Calculated properties

cubic Ti2C(100)/tetragonal RuO2(110) stack by r²SCAN+rVV10 => work of separation 6.51 J/m², shortest distance across 1.95 Å, contact potential -1.73 eV
cubic Pd(111)/hexagonal NiAs(10-10) stack by r²SCAN+rVV10 => work of separation 2.99 J/m², shortest distance across 2.29 Å, contact potential 0.24 eV
R-3 CaSnO3(10-14) on F-43m SiGe(110) by r²SCAN+rVV10 => work of separation 2.09 J/m², shortest distance across 1.67 Å, interface dipole -0.83 eV
Ni(111) on Ti-ended Ti2AlC(0001) (211 MAX structure) by r²SCAN+rVV10 (remark: this method failed its lab check) => work of separation 5.26 J/m², work of adhesion (at most twice the metal's surface energy) 4.94 J/m²